PBEsol predicts that the band of the symmetric Ir-O stretch of OH bonded to two Ir (one mode per cell) at the reacting site before the step OH* → O* + H* (earlier: OH is adsorbed alone) on bare (111)-oriented Ir (in-plane cell area of 1.0 nm²) (remark: not checked against measurements) has a per-cell infrared absorption intensity for light polarized normal to the surface of 4.5 km/mol.
r²SCAN gives an In atom (bonded to 5 O; 2.97 Å from the defect) at interstitial H (charge +1; as a hydroxyl; nearest metals Ga at 2.5 Å, In at 2.7 Å, In at 3.0 Å, Zn at 3.0 Å and Ga at 3.1 Å) in a-In–Ga–Zn–O with cation ratio In:Ga:Zn = 1:2:1 (remark: such values missed their lab check, which had only other elements; a learned potential made the glass) a ¹¹⁵In quadrupole coupling C_Q (eQV_zz/h) of -291 MHz and a η (EFG) of 0.88.
optB88-vdW//rev-vdW-DF2 gives the reaction Al(N(CH3)2)(Me-amd)* → Al(Me-amd)* + N(CH3)2* on Al/Cu-terminated η2-CuAl(001) (axes b < c < a) (Me-amd: N,N'-dimethylacetamidinate) (remark: the same calculation in rev-vdW-DF2 missed its lab check; the barrier may be too low, as DFT didn't follow the whole path) an activation energy from the adsorbed reactant of 1.63 eV.
ωB97M(2) with measured sublimation enthalpies predicts that the reaction MoO2Br2(g) + 5/3 BH3(g) → Mo(s) + 2/3 BBr3(g) + BH2OH(g) + H2O(g) (remark: the same calculation in ωB97M-V missed its lab check) has a ΔH_rxn(298 K) of -2.71 eV.
LC-ωPBE-D3(BJ)/SMD//B3LYP-D4 gives the cleavage of the Si–Si bond in the Si cluster model Si(SiH3)(OH)2-SiH3 by aqueous OH⁻ (1 additional explicit water molecule(s), etchant 1 mol/L, associative pathway) (remark: this method missed its lab check; with so few waters the barrier may be far off) a ΔG‡ at 25 °C (maximum rise in G from the reactants or any prior minimum) of 41.9 kJ mol⁻¹ and a log₁₀(k_TST/s⁻¹) per bond (25 °C, [etchant] = 1 M) of 5.5.
r2SCAN+rVV10//rev-vdW-DF2 predicts that the reaction Al(CH3)* → Al* + CH3* on Al-terminated Al3Ta(110) precovered with 9.3 C per nm² (1.4 nm² cell) (remark: the same calculation in rev-vdW-DF2 missed its lab check on clean surfaces' barriers; the layer has a lower arrangement that the search missed; the surface itself rearranges; counts from the reactant's rearranged layer; the top may be too high, as its layer is in a higher form than the reactant's; the search may have missed a lower arrangement of the layer; may include a further rebuilding of the surface; it binds differently on the clean surface; the top lies below the separated reactants or products) has an ETS(covered) − ETS(clean), both relative to the gas phase of -1.66 eV.
PBEsol + non-self-consistent spin-orbit coupling on rescaled r2SCAN geometries predicts that an isolated [100] wire in vacuum, 0.93 nm in diameter, of Mo2N in #141 (24 atoms per unit cell, composition Mo16N8, T = 300 K, transport along the wire axis) (remark: not checked against measurements) has a G_ball (ΔEF = -0.2 eV) of 6.28 G₀, a G_ball (ΔEF = -0.1 eV) of 5.02 G₀, a G_ball (ΔEF = +0.1 eV) of 5.86 G₀ and a G_ball (ΔEF = +0.2 eV) of 3.73 G₀.
ωB97M-V/SMD//B3LYP-D4 gives aqueous H3PO4 attack breaking the Si-O bond at Si(CH3)2-O in the low-κ organosilicate ring model Si(CH3)2O(SiH2O) (3 added explicit waters, c(etchant) = 1 mol/L, along the associative path) (remark: this method missed its lab check) a ΔEel(separated reactants → reactant complex) of -37.7 kJ mol⁻¹, an electronic energy change from the separated reactants to the first transition state (forming the Si-O bond) of -27.8 kJ mol⁻¹, a ΔE_elec of the first intermediate (adduct) vs. separated reactants of -32.8 kJ mol⁻¹, a ΔE(TS2, 2 H transfers) relative to separated reactants of -14.7 kJ mol⁻¹, an electronic energy of the addition intermediate Int2 relative to the separated-reactant asymptote of -18.5 kJ mol⁻¹ and a TS3 electronic energy (Si-O bond breaks, vs. free reactants) of -10.0 kJ mol⁻¹.